formula, symmetry, method, net magnetic moment μ [Bohr magnetons per atom]
NaLaMg7As6, R3, r²SCAN, 0.00
EuNbO2N, P4/mmm, r²SCAN, 0.00
Co4Be3B, Im-3m, r²SCAN, 0.00
NaLuW2O8, P-3m1, r²SCAN, 0.00
Cs2PbCuCl6, Fm-3m, r²SCAN+rVV10, 0.00
Li2CaGeO4, I-42m, r²SCAN, 0.00
LaCuZn3, Cmcm, r²SCAN, 0.00
NaZnPO4, Cmcm, r²SCAN, 0.00
K2MgGe4, F-43m, r²SCAN, 0.00
BeMn3O4, P-43m, r²SCAN+U, 0.00
LuIrOSe2, P-3m1, vdW-DF-cx, 0.00
LaYGe3, Cmme, r²SCAN, 0.00